DFT results

formula & symmetry & theory & result \\
\hline
Sn2MnTe4 & C2/m & r²SCAN+rVV10 & average second-order on-site IFC of Mn atoms 67 N/m; average second-order on-site IFC of Sn atoms 67 N/m; average second-order on-site IFC of Te atoms 67 N/m \\
Zn3Al2Te6 & R3 & r²SCAN+rVV10 & average second-order on-site IFC of Zn atoms 87 N/m; average second-order on-site IFC of Al atoms 133 N/m; average second-order on-site IFC of Te atoms 117 N/m \\